## amorphous In-Ga-Zn oxide (In:Ga:Zn = 2:1:3), Zn atom (bonded to 5 O at 1.93 to 2.23 Å), defect-free, quenched sample 5
r²SCAN results
remark: such values missed their lab check; a learned potential made the glass
C_Q(⁶⁷Zn): -25.4 MHz
EFG asymmetry parameter η: 0.22

## gallium zinc oxide (amorphous, 1 Ga per 5 Zn), Zn atom (bonded to 4 O; 3.33 Å from the defect) at an O vacancy holding one H (charge -1; as H on metal; the missing O was bonded to 1 Ga and 2 Zn; nearest metals Ga at 1.5 Å, Zn at 1.5 Å, Zn at 1.9 Å, Zn at 3.1 Å and Zn at 3.2 Å)
LAK on r²SCAN geometries results
remark: such values missed their lab check; a learned potential made the glass; it may ionize in a larger cell; metals trap two of the electrons, and in HSE06 such forms are almost never as stable as charge +1
C_Q(⁶⁷Zn): -25.5 MHz

## amorphous In-Zn oxide (In:Zn = 1:2), Zn atom (bonded to 4 O; 3.68 Å from the defect) at an O vacancy (charge +2; the missing O was bonded to 2 In and 2 Zn; nearest metals Zn at 1.9 Å, In at 1.9 Å, Zn at 2.0 Å, In at 2.5 Å and Zn at 3.0 Å)
HSE06 on r²SCAN geometries results
remark: such values missed their lab check; a learned potential made the glass
C_Q(⁶⁷Zn): -12.6 MHz

## gallium zinc oxide (amorphous, 1 Ga per 2 Zn), Zn atom (bonded to 4 O and 1 H; to 4 O without the defect; 1.97 Å from the defect) at interstitial H (charge -1; as H on metal; nearest metals Zn at 1.6 Å, Zn at 2.0 Å, Zn at 2.4 Å, Ga at 2.5 Å and Ga at 2.9 Å)
HSE06 on r²SCAN geometries results
remark: such values missed their lab check; a learned potential made the glass; usually not the lowest form at this charge; includes a lasting rearrangement of the glass
C_Q(⁶⁷Zn): -26.8 MHz

## gallium zinc oxide (amorphous, 1 Ga per 1 Zn), Zn atom (bonded to 4 O at 1.92 to 1.99 Å), sample 5, generated by quenching, no defect introduced
r²SCAN results
remark: such values missed their lab check; a learned potential made the glass
C_Q(⁶⁷Zn): 20.2 MHz
EFG asymmetry parameter η: 0.81

## indium zinc oxide (amorphous, 1 In per 5 Zn), Zn atom (bonded to 4 O; 3.09 Å from the defect) at interstitial H (charge +1; as a hydroxyl; nearest metals Zn at 2.2 Å, Zn at 2.3 Å, Zn at 2.5 Å, Zn at 2.8 Å and Zn at 2.9 Å)
HSE06 on r²SCAN geometries results
remark: such values missed their lab check; a learned potential made the glass
C_Q(⁶⁷Zn): 23.2 MHz

## indium zinc oxide (amorphous, 1 In per 3 Zn), Zn atom (bonded to 4 O; 3.39 Å from the defect) at an O vacancy holding one H (charge -1; as H on metal; the missing O was bonded to 2 In and 2 Zn; nearest metals Zn at 1.9 Å, In at 1.9 Å, Zn at 2.1 Å, In at 2.4 Å and Zn at 2.7 Å)
HSE06 on r²SCAN geometries results
remark: such values missed their lab check; a learned potential made the glass; it may ionize in a larger cell; metals trap two of the electrons, and in HSE06 such forms are almost never as stable as charge +1
C_Q(⁶⁷Zn): 20.8 MHz